Calculated properties

## MoNb2Ti3 (P21/m, monoclinic), (013) slab
r2SCAN results
E_vac − EF: 4.47 eV

## SnMgCu2Te4 (I-42m, tetragonal)
r2SCAN+rVV10 results
net magnetic moment μ: 0.00 Bohr magnetons per atom

## AgIn3As2S2 (P-4m2), neutral S vacancy, S-rich
HSE06+D3 results
formation enthalpy: 2.27 eV

## Ga4GeSb2Se (I-42m, tetragonal)
the study of doping limits (r2SCAN+rVV10, against HSE06's band edges) results
n-type Fermi-level pinning position below the conduction band edge: 0.40 eV
E_pin(p-type) − E_VBM: 0.08 eV

## Lu8Y7MnO24 (C2/m), (110) surface
r2SCAN results
specific surface energy: 1.04 J m-2

## Y2AlTe (Cmcm), neutral Al vacancy, Al-rich
r2SCAN+rVV10 results
formation enthalpy: 2.50 eV

## AlGaSrS4 (Fddd, orthorhombic)
r2SCAN+U, at the ground state's structure results
estimated depth of the Ce³⁺ 5d level below the conduction band edge: 1.17 eV

## UNaCl6 (P-31c, trigonal)
r2SCAN+rVV10 results
V/N: 28.9 Å3/atom

## InTe2 (Cmcm, orthorhombic), (011) slab
r2SCAN+rVV10 results
specific surface energy: 0.39 J m-2

## As2Te2S (R-3m, rhombohedral), (0001) slab
r2SCAN+rVV10 results
ionization energy: 5.02 eV

## InSc4N3 (P63/mmc, hexagonal), (10-12) slab
r2SCAN results
E_vac − EF: 3.07 eV

## Be2CdSe3 (Fdd2, orthorhombic), point defect Na_Cd
the study of a defect (r2SCAN, against HSE06's band edges, with one trapped carrier's self-interaction removed) results
defect formation energy E_f (EF at midgap, most favorable chemical potentials): 0.02 eV
mid-gap defect formation energy minimised over sites and allowed chemical potentials: 0.02 eV

## V3Ca5O12 (Pnma, orthorhombic)
r2SCAN+U results
calculated bandgap energy: 0.00 eV

## rock-salt LaN (Fm-3m)
r2SCAN results
calculated bandgap energy: 0.20 eV

## InMg2AgTe4 (I-42m, tetragonal)
PBEsol results
formation energy from the elements: -0.51 eV atom⁻¹

## Nd3SbO7 (Cmcm, orthorhombic)
r2SCAN results
ρ_calc: 6.88 g/cm3
energy relative to competing phases: -69 meV atom⁻¹